First-principles data

formula & case & method & remark & ¹⁷O NMR quadrupolar coupling parameter C_Q [MHz] & electric-field-gradient (EFG) asymmetry η \\
\hline
melt-quenched amorphous InGaZnO$_{4}$ (quench rate 3 K/ps) & O atom (bonded to 1 In, 1 Ga and 1 Zn; 2.95 Å from the defect) at interstitial H (charge -1; as H on metal; nearest metals Zn at 1.5 Å, Ga at 2.5 Å, Ga at 2.7 Å, In at 2.9 Å and Ga at 3.0 Å) & r²SCAN & such values missed their lab check; a learned potential made the glass; usually not the lowest form at this charge; includes a lasting rearrangement of the glass & 5.34 & 0.55 \\